formula	space group	theory	remark	enthalpy of mixing ΔH_mix from the P4mm end members Pb2SnHfO6 and Ca2SnHfO6 [meV per atom]
HfSnPbCaO6	Pmm2, orthorhombic	MACE-MPA-0 (machine-learned potential)	doubtful: the cell and its end members may not have kept one structure	2.378